Simulation summary

r2SCAN+rVV10 predicts that one N2 molecule in Si32C16O48H32 model of organosilicate glass (SiCOH) in which one bridge in four is CH2 (at one cell's bottleneck, in a ring of 7 Si, 1 C and 6 O atoms, centred 1.53 Å from the nearest atom of the undisturbed glass, closest contact N to H 2.38 Å, at the transition state) (remark: the glass is a bond-switching model; the top is approximate, as no saddle converged) has a molecular Bader charge of -0.03 e, a separation of the bonded atoms in the molecule of 1.112 Å, a maximum host-atom displacement of 1.06 Å and a strain energy E_strain of the host glass of 0.56 eV.
r2SCAN+rVV10 predicts that one HCl molecule in Si4O5N2 with an amorphous structure (at one cell's bottleneck, in a ring of 7 Si, 3 N and 4 O atoms, centred 2.23 Å from the nearest atom of the undisturbed glass, closest contact H to O 1.62 Å, at the transition state) (remark: a learned potential made the glass; for the intact gas, which may also react with the glass; the top is approximate, as no saddle converged) has a molecular Bader charge of -0.03 e, a separation of the bonded atoms in the molecule of 1.322 Å, a maximum host-atom displacement of 0.42 Å and a strain energy E_strain of the host glass of 0.69 eV.
r2SCAN+rVV10 gives one CO molecule in a-SiC:H with 42 at.% H (modeled as Si40C44H60) (at one cell's bottleneck, in a ring of 10 Si and 10 C atoms, centred 1.61 Å from the nearest atom of the undisturbed glass, closest contact C to H 1.85 Å, at the transition state) (remark: the glass is a bond-switching model; for the intact gas, which may also react with the glass) a molecular Bader charge of -0.11 e, a separation of the bonded atoms in the molecule of 1.144 Å, a maximum host-atom displacement of 1.09 Å and a strain energy E_strain of the host glass of 0.97 eV.
r2SCAN+rVV10 gives one N2 molecule in phosphosilicate glass (P/Si molar ratio 0.125, simulated as Si32P4O74) (at one cell's bottleneck, in a ring of 11 Si, 1 P and 12 O atoms, centred 2.09 Å from the nearest atom of the undisturbed glass, closest contact N to O 2.52 Å, at the transition state) (remark: the glass is a bond-switching model) a molecular Bader charge of -0.02 e, a separation of the bonded atoms in the molecule of 1.111 Å, a maximum host-atom displacement of 0.57 Å and a strain energy E_strain of the host glass of 0.43 eV.
r2SCAN+rVV10 gives one N2 molecule in a-C:H with 36 at.% H (modeled as C96H54) (at one cell's lowest site, centred 2.33 Å from the nearest atom of the undisturbed glass, closest contact N to H 2.41 Å, at rest) (remark: the glass is a bond-switching model; for the intact gas, which may also react with the glass) a molecular Bader charge of -0.05 e, a separation of the bonded atoms in the molecule of 1.113 Å, a maximum host-atom displacement of 0.19 Å and a strain energy E_strain of the host glass of 0.03 eV.
r2SCAN+rVV10 gives one H2 molecule in Si3N4 with an amorphous structure (at one cell's bottleneck, in a ring of 4 Si and 4 N atoms, centred 1.65 Å from the nearest atom of the undisturbed glass, closest contact H to N 1.89 Å, at the transition state) (remark: a learned potential made the glass; for the intact gas, which may also react with the glass) a molecular Bader charge of -0.09 e, a separation of the bonded atoms in the molecule of 0.747 Å, a maximum host-atom displacement of 0.36 Å and a strain energy E_strain of the host glass of 0.62 eV.
r2SCAN+rVV10 gives one triplet O2 molecule in amorphous carbon-doped silicon oxide (SiCOH) with a methyl/Si molar ratio of one third (represented by Si30C10O55H30) (at one cell's lowest site, centred 2.93 Å from the nearest atom of the undisturbed glass, closest contact O to H 2.85 Å, at rest) (remark: the glass is a bond-switching model; the search can miss sites where the gas takes an electron or reacts) a molecular Bader charge of -0.02 e, a guest-to-free-molecule spin moment ratio of 0.99, a separation of the bonded atoms in the molecule of 1.224 Å, a maximum host-atom displacement of 0.15 Å and a strain energy E_strain of the host glass of 0.00 eV.
r2SCAN+rVV10 predicts that one HCl molecule in amorphous SiO2 of low density (at one cell's bottleneck, in a ring of 9 Si and 9 O atoms, centred 2.44 Å from the nearest atom of the undisturbed glass, closest contact H to O 1.67 Å, at the transition state) (remark: the glass is a bond-switching model; the top is approximate, as no saddle converged) has a molecular Bader charge of -0.02 e, a separation of the bonded atoms in the molecule of 1.296 Å, a maximum host-atom displacement of 0.31 Å and a strain energy E_strain of the host glass of 0.17 eV.
r2SCAN+rVV10 predicts that one H2O molecule in Al2SiO5 with an amorphous structure (at one cell's bottleneck, in a ring of 4 Al, 2 Si and 6 O atoms, centred 1.58 Å from the nearest atom of the undisturbed glass, closest contact H to O 1.35 Å, at the transition state) (remark: a learned potential made the glass; for the intact gas, which may also react with the glass; a lower path may be missing) has a molecular Bader charge of -0.08 e, a greatest distance between bonded atoms of the molecule of 1.030 Å, a maximum host-atom displacement of 0.82 Å and a strain energy E_strain of the host glass of 1.76 eV.
r2SCAN+rVV10 predicts that one H2O molecule in fluorinated silica glass (SiOF) at 7 at.% F (simulated as Si36F8O68) (at one cell's lowest site, centred 2.64 Å from the nearest atom of the undisturbed glass, closest contact H to O 1.91 Å, at rest) (remark: the glass is a bond-switching model) has a molecular Bader charge of 0.00 e, a greatest distance between bonded atoms of the molecule of 0.970 Å, a maximum host-atom displacement of 0.18 Å and a strain energy E_strain of the host glass of 0.09 eV.
r2SCAN+rVV10 predicts that one CO molecule in amorphous SiBCN with 8% H (modelled as Si28B24N54C8H10) (at one cell's lowest site, centred 2.71 Å from the nearest atom of the undisturbed glass, closest contact C to H 2.39 Å, at rest) (remark: the glass is a bond-switching model; for the intact gas, which may also react with the glass) has a molecular Bader charge of -0.05 e, a separation of the bonded atoms in the molecule of 1.141 Å, a maximum host-atom displacement of 0.06 Å and a strain energy E_strain of the host glass of 0.01 eV.
r2SCAN+rVV10 predicts that one triplet O2 molecule in B/P co-doped amorphous silica (3 B and 2 P per 14 Si, Si28B6P4O75 supercell) (at one cell's lowest site, centred 2.84 Å from the nearest atom of the undisturbed glass, closest contact O to O 2.89 Å, at rest) (remark: the glass is a bond-switching model; the search can miss sites where the gas takes an electron or reacts) has a molecular Bader charge of -0.01 e, a guest-to-free-molecule spin moment ratio of 0.99, a separation of the bonded atoms in the molecule of 1.224 Å, a maximum host-atom displacement of 0.11 Å and a strain energy E_strain of the host glass of 0.01 eV.
r2SCAN+rVV10 predicts that one H2O molecule in InGaZnO4 with an amorphous structure (at one cell's lowest site, centred 2.05 Å from the nearest atom of the undisturbed glass, closest contact H to O 1.31 Å, at rest) (remark: a learned potential made the glass; bonds of the glass change; for the intact gas, which may also react with the glass) has a molecular Bader charge of -0.06 e, a greatest distance between bonded atoms of the molecule of 1.082 Å, a maximum host-atom displacement of 0.58 Å and a strain energy E_strain of the host glass of 0.79 eV.
r2SCAN+rVV10 predicts that one H2 molecule in amorphous SiN:H containing 20 at.% hydrogen (modeled as Si44N62H26) (at one cell's bottleneck, in a ring of 6 Si and 6 N atoms, centred 1.72 Å from the nearest atom of the undisturbed glass, closest contact H to H 1.76 Å, at the transition state) (remark: the glass is a bond-switching model) has a molecular Bader charge of -0.01 e, a separation of the bonded atoms in the molecule of 0.731 Å, a maximum host-atom displacement of 0.50 Å and a strain energy E_strain of the host glass of 0.45 eV.
r2SCAN+rVV10 predicts that one H2 molecule in a-Si:H supercell of composition H12Si108 (hydrogen atomic fraction 10%) (at one cell's lowest site, centred 2.51 Å from the nearest atom of the undisturbed glass, closest contact H to H 2.24 Å, at rest) (remark: a learned potential made the glass; bonds of the glass change) has a molecular Bader charge of -0.02 e, a separation of the bonded atoms in the molecule of 0.750 Å, a maximum host-atom displacement of 1.49 Å, a strain energy E_strain of the host glass of 0.23 eV and a residual strain energy E_strain after removing the gas of 0.23 eV.
r2SCAN+rVV10 gives one NH3 molecule in low-k organosilicate glass (SiCOH) with a 2:3 CH3:Si ratio (Si27C18O45H54 supercell) (at one cell's bottleneck, centred 1.82 Å from the nearest atom of the undisturbed glass, closest contact H to H 2.22 Å, at the transition state) (remark: the glass is a bond-switching model) a molecular Bader charge of 0.01 e, a greatest distance between bonded atoms of the molecule of 1.020 Å, a maximum host-atom displacement of 1.19 Å and a strain energy E_strain of the host glass of 0.16 eV.
r2SCAN+rVV10 gives one CO2 molecule in amorphous hydrogenated silicon carbonitride (a-SiCN:H) containing 39 at.% hydrogen (Si36N22C28H54 model) (at one cell's lowest site, centred 2.13 Å from the nearest atom of the undisturbed glass, closest contact C to H 2.25 Å, at rest) (remark: the glass is a bond-switching model; for the intact gas, which may also react with the glass) a molecular Bader charge of -0.06 e, a greatest distance between bonded atoms of the molecule of 1.170 Å, a maximum host-atom displacement of 1.79 Å and a strain energy E_strain of the host glass of 0.05 eV.
r2SCAN+rVV10 gives one H2 molecule in borosilicate glass (Si30B8O72 model, Si:B = 15:4) (at one cell's bottleneck, in a ring of 8 Si, 2 B and 10 O atoms, centred 2.05 Å from the nearest atom of the undisturbed glass, closest contact H to O 2.27 Å, at the transition state) (remark: the glass is a bond-switching model) a molecular Bader charge of 0.01 e, a separation of the bonded atoms in the molecule of 0.737 Å, a maximum host-atom displacement of 0.28 Å and a strain energy E_strain of the host glass of 0.15 eV.
r2SCAN+rVV10 gives one H2 molecule in HfSiO4 with an amorphous structure (at one cell's lowest site, centred 2.73 Å from the nearest atom of the undisturbed glass, closest contact H to O 2.54 Å, at rest) (remark: a learned potential made the glass) a molecular Bader charge of 0.00 e, a separation of the bonded atoms in the molecule of 0.752 Å, a maximum host-atom displacement of 0.09 Å and a strain energy E_strain of the host glass of 0.02 eV.
r2SCAN+rVV10 gives one N2 molecule in amorphous Si-O-C network in which 9% of the atoms are C and none are H (model stoichiometry Si42C10O64) (at one cell's bottleneck, in a ring of 10 Si, 1 C and 9 O atoms, centred 2.35 Å from the nearest atom of the undisturbed glass, closest contact N to O 2.56 Å, at the transition state) (remark: the glass is a bond-switching model; for the intact gas, which may also react with the glass) a molecular Bader charge of 0.00 e, a separation of the bonded atoms in the molecule of 1.112 Å, a maximum host-atom displacement of 0.19 Å and a strain energy E_strain of the host glass of 0.19 eV.
r2SCAN+rVV10 gives one N2 molecule in ZrO2 with an amorphous structure (at one cell's bottleneck, centred 1.51 Å from the nearest atom of the undisturbed glass, closest contact N to O 2.03 Å, at the transition state) (remark: a learned potential made the glass; for the intact gas, which may also react with the glass; one of the path's saddles is unconfirmed, so the barrier may be too low; a lower path may be missing) a molecular Bader charge of -0.28 e, a separation of the bonded atoms in the molecule of 1.132 Å, a maximum host-atom displacement of 0.84 Å and a strain energy E_strain of the host glass of 1.85 eV.
r2SCAN+rVV10 gives one N2 molecule in Si2N2O with an amorphous structure (at one cell's bottleneck, in a ring of 6 Si, 5 N and 1 O atoms, centred 1.83 Å from the nearest atom of the undisturbed glass, closest contact N to N 2.33 Å, at the transition state) (remark: a learned potential made the glass; for the intact gas, which may also react with the glass) a molecular Bader charge of -0.14 e, a separation of the bonded atoms in the molecule of 1.116 Å, a maximum host-atom displacement of 0.51 Å and a strain energy E_strain of the host glass of 1.42 eV.
r2SCAN+rVV10 predicts that one H2 molecule in amorphous Nb2O5 (at one cell's lowest site, centred 2.46 Å from the nearest atom of the undisturbed glass, closest contact H to Nb 2.46 Å, at rest) (remark: a learned potential made the glass) has a molecular Bader charge of 0.02 e, a separation of the bonded atoms in the molecule of 0.754 Å, a maximum host-atom displacement of 0.14 Å and a strain energy E_strain of the host glass of 0.04 eV.
r2SCAN+rVV10 predicts that one H2O molecule in amorphous Al3O3N (at one cell's lowest site, centred 2.27 Å from the nearest atom of the undisturbed glass, closest contact H to O 1.58 Å, at rest) (remark: a learned potential made the glass; for the intact gas, which may also react with the glass) has a molecular Bader charge of -0.07 e, a greatest distance between bonded atoms of the molecule of 1.013 Å, a maximum host-atom displacement of 0.33 Å and a strain energy E_strain of the host glass of 0.71 eV.